According to HSE06, Li₂O in Fm3̄m has a theoretical least direct gap of 7.10 eV.

According to r2SCAN, ordered Sn₀.₅Ge₀.₅Se in Pmn2₁ has an electrons' distance to the next band at their edge of 1.62 eV, a holes' least distance to the next band, among the states near their edge of 0.31 eV, a hole mass in the lightest direction of 0.18 mₑ, a hole mass in the heaviest direction of 2.55 mₑ, a distance from the holes' edge to the other spin's of 0.00 eV and a holes' distance to the next band at their edge of 0.70 eV.